With r²SCAN, we obtain for Tl3BO3 in P6_3/m a lowest optical phonon at the zone centre (negative if imaginary) of 20.95 cm⁻¹, a mean electronic relative permittivity of 5.449 and a long-wavelength refractive index (mean over directions) of 2.334. With LDA, we obtain for SnGe6Si in P3m1 a lowest optical phonon at the zone centre (negative if imaginary) of 45.18 cm⁻¹. With rVV10, we obtain for HSbS2 in C2/m (+2.4% biaxial strain in the (010) plane, other dimensions held) a lowest optical phonon at the zone centre (negative if imaginary) of -28.32 cm⁻¹. With PBEsol, we obtain for RbMgAuSe2 in Cmme a lowest optical phonon at the zone centre (negative if imaginary) of 27.88 cm⁻¹, a mean electronic relative permittivity of 5.432 and a long-wavelength refractive index (mean over directions) of 2.331.